Simulation summary

compound  space group  case  functional  remark  result
TaW7  Im-3m  dilute Al solute  r²SCAN  it replaces W; with a chemical potential of 0.0 eV for the replaced atom  heat of solution ΔH_sol from the pure element 0.33 eV
Sr4SeS3  #12  N atom occupying a Se lattice site  HSE06  -  trap level Et − Ev (+1/0) 0.77 eV; trap depth Ec − Et (+1/0) 2.51 eV; trap level Et − Ev (0/-1) 1.69 eV; trap depth Ec − Et (0/-1) 1.59 eV
(10-14)-oriented SrZr4(AsO4)6 surface  #148  outermost layer O, subsurface Zr2O2  r²SCAN  -  position of filled surface states above the valence band edge 0.97 eV; offset of the empty surface band minimum below the bulk CBM 0.43 eV; half the trace of the surface stress tensor (tensile positive) 0.3 N/m
Li2MgBr4  #65  vacancy on the Li sublattice  r²SCAN with HSE06 band edges  further charges may be stable  trap level Et − Ev (0/-1) 1.40 eV; trap depth Ec − Et (0/-1) 4.41 eV
B-niobia  -  neutral vacancy on the Nb sublattice, Nb-rich chemical potentials  r²SCAN  -  E_f 13.83 eV
Cu2ZnSnSe3S  #1  N atom occupying a S lattice site, at the allowed chemical potentials that minimize its formation energy  r²SCAN with HSE06 band edges  -  formation energy (charge 0, Fermi level at VBM) 2.98 eV; formation energy (charge -1, Fermi level at VBM) 3.02 eV
HgRh2Se4  Fd-3m  Hg on Se's site, in the growth that favours it most  r²SCAN with HSE06 band edges  further charges may be stable  formation energy with the Fermi level at midgap 0.95 eV
Ba2ZnO3  #15  vacancy on the O sublattice, 4e Wyckoff site, (x, y, z) = (0, 0.0, 0.25)  r²SCAN with HSE06 band edges  further charges may be stable  trap level Et − Ev (+2/+1) 2.19 eV; trap depth Ec − Et (+2/+1) 2.22 eV; trap level Et − Ev (+1/0) 2.38 eV; trap depth Ec − Et (+1/0) 2.03 eV
Ba2MgBi2  #36  vacancy on the Bi sublattice, 4a (0, 0.44, 0.79), allowed μi giving the lowest defect ΔHf  r²SCAN+rVV10 with HSE06 band edges  -  formation energy with the Fermi level at midgap 1.22 eV
garnet-type Ca3Zn3Te2O12  -  neutral vacancy on the Zn sublattice, Zn-rich chemical potentials  r²SCAN  -  E_f 6.92 eV
La3CuSiS7  P63  F on S's site, site 6c at 0.12 0.59 0.28  HSE06  -  trap level Et − Ev (+1/-1) 2.36 eV; trap depth Ec − Et (+1/-1) 0.31 eV
Cu3Ta7O19  #176  -  r²SCAN  -  binding energy per atom relative to free atoms (SOC included) 6.74 eV per atom
(100)-oriented Hf2Pd2InSb surface  #122  outermost layer a half layer of Pd, subsurface Hf2InSb, from the bulk band edges  HSE06  -  electron affinity (EA) 3.75 eV
BaSr3F8  #221  K atom occupying a Ba lattice site  r²SCAN with HSE06 band edges  further charges may be stable  photoluminescence linewidth at room temperature for recombination of a conduction-band electron with the defect in charge state 0 1.04 eV
K2LiAlH6  #166  Li on the K site, equilibrated with the material's decomposition phases, lattice site 6c (0, 0, 0.29)  r²SCAN with HSE06 band edges  -  formation energy with the Fermi level at midgap 1.17 eV
silicon  -  C substitutional next to a C substitutional  HSE06  -  binding energy (C_Si⁰ + C_Si⁰ ⇌ (C_Si-C_Si)⁰, positive means attraction) -1.51 eV; binding energy (C_Si⁰ + C_Si⁰ + e⁻ ⇌ (C_Si-C_Si)⁻¹, positive means attraction) -0.91 eV; binding energy (C_Si⁰ + C_Si⁰ + 2 e⁻ ⇌ (C_Si-C_Si)⁻², positive means attraction) -0.71 eV
InSb3S6  P21/m  (10-1) surface, ending in S (out of SbS) over In and S, from the bulk band edges  r²SCAN+rVV10  -  E_vac − E_VBM 6.07 eV
Be2SnGeAs4  I-4  Al on Ge's site, in the growth that favours it most  r²SCAN with HSE06 band edges  -  formation energy (charge 0, Fermi level at VBM) 0.35 eV; formation energy (charge -1, Fermi level at VBM) 0.38 eV
Cu2MnTi3S8  R-3m  (0001) surface, ending in half a plane of Mn over Cu  r²SCAN  -  vacuum work function 4.47 eV
(10-10)-oriented HoCuPb surface  #186  outermost layer a half layer of Ho, subsurface CuPb  r²SCAN  -  vacuum work function 2.70 eV
gallium antimonide  -  N_i diffusion, -1 charge state  CCSD(T) embedded in RPA+  r2SCAN's barrier changed by -0.35 eV from the smaller supercell to the larger, so it may not be converged in the cell's size; The final single points moved r2SCAN's barrier by +0.31 eV, so it depends on the k-points, or on which electronic state a run finds; HSE06's own value at that k-point differs by 0.32 eV from that with the cell's usual sampling, so the defect's levels disperse or its state differs; The region's orbitals weren't clearly set apart from the rest in both structures, so the two regions may not be alike; The program warned of embedding_orbital_count_uncertain  migration barrier in all three dimensions 1.19 eV
magnesium silicon phosphide  #33  Si on the P site, 4a (0.1, 0.15, 0.4), allowed μi giving the lowest defect ΔHf  r²SCAN with HSE06 band edges  -  formation energy (charge +1, Fermi level at VBM) 1.33 eV; formation energy (charge 0, Fermi level at VBM) 1.81 eV; formation energy (charge -1, Fermi level at VBM) 2.99 eV
(011)-oriented Cu4P3Se4 surface  #2  outermost layer Se, subsurface Cu, from the bulk band edges  r²SCAN  -  E_vac − E_VBM 4.92 eV
aluminum orthovanadate  #2  Mg atom occupying an Al lattice site, 2i site at (0.46, 0.38, 0.71), under the growth conditions most favorable for the defect  r²SCAN with HSE06 band edges  further charges may be stable  formation energy (charge +1, Fermi level at VBM) 2.17 eV; formation energy (charge 0, Fermi level at VBM) 1.90 eV; formation energy (charge -1, Fermi level at VBM) 3.06 eV
(001)-oriented barium dititanate surface  #12  outermost layer a half layer of Ba, subsurface O  r²SCAN  -  half the trace of the surface stress tensor (tensile positive) 0.7 N/m
(20-3)-oriented bismuth diselenide surface  #12  outermost layer Se, subsurface Se and Se  r²SCAN+rVV10  -  vacuum work function 5.89 eV
MgxZn1−xTe (x = 0.75)  #186  random substitutional alloy  HSE06  -  calculated Eg (with SOC) 2.70 eV; calculated band-gap bowing 0.85 eV
GdFeO3-type BiRhO3  -  vacancy on the Bi sublattice, at the allowed chemical potentials that minimize its formation energy  r²SCAN with HSE06 band edges  further charges may be stable  formation energy with the Fermi level at midgap 2.23 eV
Ti2Ga0.25Sn0.75C  #194  random substitutional alloy  r²SCAN  -  average Ti–Ga nearest-neighbor distance 2.90 Å; average Ti–Sn nearest-neighbor distance 2.93 Å; average Ga–Ga nearest-neighbor distance 3.07 Å; average Ga–Sn nearest-neighbor distance 3.11 Å; average Sn–Sn nearest-neighbor distance 3.16 Å
2H-MoS2  P63/mmc  Cl on S's site next to N on S's site  HSE06  -  binding energy (Fermi energy at the valence band edge, positive means attraction) 0.43 eV; binding energy (Fermi energy at mid-gap, positive means attraction) 0.71 eV; binding energy (Fermi energy at the conduction band edge, positive means attraction) 0.28 eV; binding energy (neutral defects, positive means attraction) 1.32 eV
(001)-oriented CuAlCOCl4 surface  #2  outermost layer 2 Cl, subsurface CuAlCO  r²SCAN+rVV10  -  half the trace of the surface stress tensor (tensile positive) 0.0 N/m
RbH2PO3  P21/c  (010) surface, ending in H (out of H2O) over Rb (out of RbO), half a plane of P2O2, O (out of RbO), 2 H, O, HO (out of H2O) and O, from the bulk band edges  HSE06  -  E_vac − E_VBM 7.21 eV